Simulation summary

crystal, symmetry, case, method, result, experiment
Co3(AsO4)2, #64, -, r2SCAN+U, E_f -1.4 eV/atom, Co3(AsO4)2 (phase not stated): formation enthalpy -1864.3 kJ/mol (298.15 K)
Mn2RhPt, #47, -, r2SCAN, net spin moment 0.0 Bohr magnetons per atom, -
CrRu4Ga2Al, #107, "double counting: fixed, kelvin: 600", "PBEsol+DMFT at 600 K with a fixed double counting, paramagnetic", DMFT gap in the paramagnetic phase 0.0 eV; m*/m_band (DMFT) 1.90; DMFT Sommerfeld coefficient C_el/T per formula unit 47.5 mJ/(mol K²); DMFT persistent local moment 1.80 Bohr magnetons; DMFT instantaneous local magnetic moment 2.57 Bohr magnetons, -
ReOCl4, #79, -, r2SCAN+rVV10, bulk modulus 12 GPa, -